DFT results

## Mg4Pd5Au (P4/mmm, no. 123), (110) facet, film 9.1 angstroms in thickness
DFT-PBEsol results
surface energy: 1.21 J/m^2

## Pt6PdNi8 (C2/m, no. 12)
DFT-PBEsol results
electronic density of states near the Fermi level (within about 0.4 eV): 1.472 states/eV per atom
spin polarization near E_F: -41.71 %
largest local spin magnetic moment μ_spin: 0.735 μ_B

## Ti4PbSiN2 (P2/m, no. 10)
DFT-PBEsol results
V/N: 13.6 Å^3/atom

## coesite (silica), iridium substitutional on silicon (Ir_{Si}) (site 2 of 2), substituted fraction x = 1/8
MS-B86bl results
remark: doubtful
calculated maximum gap around the Fermi energy: 1.470 eV
observed: undoped SiO2 (phase not stated): band gap 9.0 eV (300 K)

## CaIr2Ge2 (I4/mmm, no. 139), neutral argon interstitial (Ar_{i}), 25-atom simulation cell
r²SCAN+SOC results
electronic density of states near the Fermi level (within about 0.4 eV): 0.276 states/eV per atom

## YHfIr2 (P4/mmm, no. 123)
DFT-HSE06 results
remark: doubtful: it includes the strain energy of another functional's geometry
formation energy: -1.07 eV per atom

## Cu6AlSn (P-6m2, no. 187)
PET-OMat-S (machine-learned potential) results
mixing enthalpy with respect to P63/mmc Cu3Sn and P63/mmc Cu3Al: 25.71 meV/atom

## NaAlP2Se6, arsenic substitutional on phosphorus (As_{P}) in a sheet, As doping level: 25%
DFT-r2SCAN results
electron affinity χ: 4.11 eV